KMgPaTe3 (P21/m) / r2SCAN+rVV10 / Bader volume averaged over K sites: 22.6 Å3 / Bader volume averaged over Mg sites: 6.9 Å3 / Bader volume averaged over Pa sites: 25.3 Å3 / Bader volume averaged over Te sites: 50.3 Å3
CH3O4PZn (R-3) / r2SCAN+rVV10 / Bader volume averaged over Zn sites: 8.8 Å3 / Bader volume averaged over H sites: 4.5 Å3 / Bader volume averaged over C sites: 9.5 Å3 / Bader volume averaged over P sites: 3.5 Å3 / Bader volume averaged over O sites: 14.2 Å3
Mn5Co (P4/mmm) / r²SCAN / Bader volume averaged over Mn sites: 13.7 Å3 / Bader volume averaged over Co sites: 13.4 Å3
CoFeAlO4 (P4122) / r2SCAN+U / Bader volume averaged over Co sites: 11.0 Å3 / Bader volume averaged over Fe sites: 7.5 Å3 / Bader volume averaged over Al sites: 3.2 Å3 / Bader volume averaged over O sites: 12.3 Å3
BaZn3Sb3 (P63/m) / r2SCAN+rVV10 / Bader volume averaged over Ba sites: 26.8 Å3 / Bader volume averaged over Zn sites: 18.8 Å3 / Bader volume averaged over Sb sites: 38.0 Å3
TaMnAl (R-3m) / r²SCAN / Bader volume averaged over Ta sites: 17.5 Å3 / Bader volume averaged over Mn sites: 14.5 Å3 / Bader volume averaged over Al sites: 12.4 Å3
NiGaCm3S7 (P63) / r²SCAN / Bader volume averaged over Ni sites: 10.5 Å3 / Bader volume averaged over Ga sites: 11.6 Å3 / ⟨V_Bader⟩(Cm): 19.1 Å3 / Bader volume averaged over S sites: 25.0 Å3
Pd4Cu5As (C2/m) / r²SCAN / Bader volume averaged over Pd sites: 15.5 Å3 / Bader volume averaged over Cu sites: 11.4 Å3 / Bader volume averaged over As sites: 14.5 Å3
La2PtIn8 (P4/mmm) / r²SCAN / Bader volume averaged over La sites: 23.4 Å3 / Bader volume averaged over Pt sites: 25.5 Å3 / Bader volume averaged over In sites: 26.0 Å3
BaCa2WN4 (Pbca) / r²SCAN / Bader volume averaged over Ba sites: 25.9 Å3 / Bader volume averaged over Ca sites: 13.1 Å3 / Bader volume averaged over W sites: 12.2 Å3 / Bader volume averaged over N sites: 18.9 Å3
Cr2Pd9Pt (P4/mmm) / r²SCAN / Bader volume averaged over Cr sites: 10.6 Å3 / Bader volume averaged over Pd sites: 15.5 Å3 / Bader volume averaged over Pt sites: 17.1 Å3
GeF2 (P212121) / r2SCAN+rVV10 / Bader volume averaged over Ge sites: 17.4 Å3 / Bader volume averaged over F sites: 14.2 Å3
Cr4AsP3 (Pmm2) / r²SCAN / Bader volume averaged over Cr sites: 10.2 Å3 / Bader volume averaged over As sites: 21.0 Å3 / Bader volume averaged over P sites: 19.5 Å3
CrFe2Ni (Cmm2) / r²SCAN / Bader volume averaged over Cr sites: 10.8 Å3 / Bader volume averaged over Fe sites: 11.4 Å3 / Bader volume averaged over Ni sites: 11.6 Å3
AgCuRe2O8 (C2/m) / r2SCAN+rVV10 / Bader volume averaged over Ag sites: 24.9 Å3 / Bader volume averaged over Cu sites: 10.5 Å3 / Bader volume averaged over Re sites: 11.7 Å3 / Bader volume averaged over O sites: 15.5 Å3
Cs2Cu3MnF12 (R-3m) / r2SCAN+U / Bader volume averaged over Cs sites: 37.5 Å3 / Bader volume averaged over Cu sites: 9.0 Å3 / Bader volume averaged over Mn sites: 6.2 Å3 / Bader volume averaged over F sites: 14.3 Å3
LaNi2GeAs (P4/nmm) / r²SCAN / Bader volume averaged over La sites: 20.2 Å3 / Bader volume averaged over Ni sites: 13.7 Å3 / Bader volume averaged over Ge sites: 17.1 Å3 / Bader volume averaged over As sites: 19.8 Å3
Ag2Co3F8 (C2/m) / r2SCAN+U / Bader volume averaged over Ag sites: 19.9 Å3 / Bader volume averaged over Co sites: 9.2 Å3 / Bader volume averaged over F sites: 14.0 Å3
Co2O3 (R-3c) / r2SCAN+U / Bader volume averaged over Co sites: 7.1 Å3 / Bader volume averaged over O sites: 9.4 Å3
YCuAl2 (Cmcm) / r²SCAN / Bader volume averaged over Y sites: 16.6 Å3 / Bader volume averaged over Cu sites: 25.9 Å3 / Bader volume averaged over Al sites: 15.3 Å3
Li2PbZrF8 (I-4) / r²SCAN / Bader volume averaged over Li sites: 3.2 Å3 / Bader volume averaged over Pb sites: 19.7 Å3 / Bader volume averaged over Zr sites: 9.3 Å3 / Bader volume averaged over F sites: 14.3 Å3
Sr2AgGa4Ge3 (P-4m2) / r²SCAN / Bader volume averaged over Sr sites: 19.7 Å3 / Bader volume averaged over Ag sites: 23.8 Å3 / Bader volume averaged over Ga sites: 19.8 Å3 / Bader volume averaged over Ge sites: 24.9 Å3
Li2SrOs2O7 (I4/mmm) / r²SCAN / Bader volume averaged over Li sites: 3.1 Å3 / Bader volume averaged over Sr sites: 15.2 Å3 / Bader volume averaged over Os sites: 10.6 Å3 / Bader volume averaged over O sites: 13.0 Å3
C20H14ClNO4 (P-1) / r2SCAN+rVV10 / Bader volume averaged over C sites: 9.6 Å3 / Bader volume averaged over H sites: 6.4 Å3 / Bader volume averaged over O sites: 15.9 Å3 / Bader volume averaged over N sites: 10.6 Å3 / Bader volume averaged over Cl sites: 28.6 Å3